Computed values

r2SCAN meta-GGA gives TiVW2C4 (No. 164) a bulk modulus of 336 GPa.

r2SCAN meta-GGA gives HfTi2Cu (No. 123) a bulk modulus of 106 GPa.

r2SCAN+rVV10 gives LiTiPtTl (No. 216) a bulk modulus of 134 GPa.

r2SCAN meta-GGA gives ThMnB4 (Pbam) a bulk modulus of 176 GPa.

r2SCAN meta-GGA predicts that Ti2Ni2Sn (No. 136) has a bulk modulus of 158 GPa.

r2SCAN meta-GGA predicts that MgAgAs-type LuAuSn has a bulk modulus of 96 GPa.

r2SCAN meta-GGA gives MgBeBN (P63/mmc) a bulk modulus of 174 GPa.

r2SCAN meta-GGA gives Pd2AuCd (No. 123) a bulk modulus of 147 GPa.

r2SCAN+U gives Na4NpO5 (No. 87) a bulk modulus of 56 GPa.

r2SCAN meta-GGA predicts that Y2Ag7O2Br7Cl2 (I4/mmm) has a bulk modulus of 42 GPa.

DFT (PBEsol) gives Pa3Ge (Pm-3m) a bulk modulus of 120 GPa.

r2SCAN meta-GGA predicts that Ca3H3Cl (P4/nmm) has a bulk modulus of 35 GPa.

r2SCAN meta-GGA predicts that MnCuSi2P4 (No. 82) has a bulk modulus of 90 GPa.

r2SCAN meta-GGA predicts that Mo4N2H (No. 164) has a bulk modulus of 323 GPa.

r2SCAN+rVV10 gives ZrTiRu4Sn2 (No. 123) a bulk modulus of 222 GPa.

r2SCAN meta-GGA gives Cr2O4F (No. 85) a bulk modulus of 67 GPa.